compound & space group & theory & remark & top zone-centre optical mode [cm-1] \\
\hline
ScInN2 & P3m1 & r2SCAN+D3(BJ)-ATM & without LO-TO splitting & 576 \\